{"compound": "TiTaGe", "space_group": "P-62m", "method": "GGA-PBEsol", "formation energy [eV atom⁻¹]": -0.5}
{"compound": "BaN3Cl", "space_group": "P2_1/m", "method": "r²SCAN+SOC", "remark": "doubtful: it includes the strain energy of another functional's geometry", "formation energy [eV atom⁻¹]": -1.1}
{"compound": "Lu2SnCl2", "space_group": "P-3m1", "method": "optB88-vdW", "formation energy [eV atom⁻¹]": -1.6}
{"compound": "Ta3O7F", "space_group": "Cmmm", "method": "r²SCAN+D3(BJ)", "formation energy [eV atom⁻¹]": -3.2}
{"compound": "Au3CuGa2", "space_group": "Pmmn", "method": "GGA-PBEsol", "formation energy [eV atom⁻¹]": -0.2}
{"compound": "Sc3Pd2Ni", "space_group": "P-3m1", "method": "r²SCAN+rVV10", "formation energy [eV atom⁻¹]": -0.8}
{"compound": "K2TiF5", "space_group": "Immm", "method": "GGA-PBEsol", "formation energy [eV atom⁻¹]": -3.1}
{"compound": "Sn2InSbSe5", "space_group": "Cmc21", "system": "sheet, 1 layer", "method": "rVV10", "formation energy [eV atom⁻¹]": -0.2}
{"compound": "Hf3TiTa4Si4", "space_group": "Amm2", "method": "GGA-PBEsol", "formation energy [eV atom⁻¹]": -0.7}
{"compound": "ordered BaSrSi0.25Ge0.75", "space_group": "P-43m", "method": "r²SCAN-L", "remark": "doubtful: it includes the strain energy of another functional's geometry", "formation energy [eV atom⁻¹]": -0.5}
{"compound": "Zr5Ga3", "space_group": "I4/mcm", "method": "HSE", "remark": "doubtful: it includes the strain energy of another functional's geometry", "formation energy [eV atom⁻¹]": -0.6}
{"compound": "NbAsSe5", "space_group": "P2_1/m", "system": "2D sheet, 1 layer", "method": "rev-vdW-DF2", "remark": "doubtful: it includes the strain energy of another functional's geometry", "formation energy [eV atom⁻¹]": -0.3}
{"compound": "InSbS3", "space_group": "C2/m", "method": "r²SCAN+D3(BJ)-ATM", "formation energy [eV atom⁻¹]": -0.5}
{"compound": "Y3GeC", "space_group": "Cmcm", "method": "PET-MAD-S 1.6 (machine-learned potential)", "formation energy [eV atom⁻¹]": -0.7}
{"compound": "Nb5Ru3", "space_group": "Cmmm", "method": "r²SCAN", "formation energy [eV atom⁻¹]": -0.3}
{"compound": "Nb2CoRuAl", "space_group": "C2/c", "method": "HSE", "formation energy [eV atom⁻¹]": -0.2}